Ru substituting for Ti at the (131) twin boundary in C54 TiSi2, substituting on the most compressed Ti site, one solute atom per 0.73 nm², with a the shortest axis and c the longest by r2SCAN meta-GGA (remark: not checked against measurements) → E_seg vs. substitutional solute in bulk TiSi₂ (E_seg < 0: segregation favored) 0.38 eV